DFT results

| formula | symmetry | case | theory | calculated band gap [eV] | experimental value |
|---|---|---|---|---|---|
| AlSb | F-43m | (110) surface, 19.6 Å film | PBE | 0.62 | bulk AlSb (zincblende, F-43m): band gap 1.6 eV (0 K) |
| KHS | No. 11 | - | HSE06 | 4.56 | - |
| RuOCl2 | No. 71 | freestanding sheet, 2-layer slab | LDA | 0.00 | - |
| ZrSSe | C2/m | - | LAK | 0.89 | ZrSSe (P-3m1): band gap 1.46 eV (single crystal, n-type, approximate) |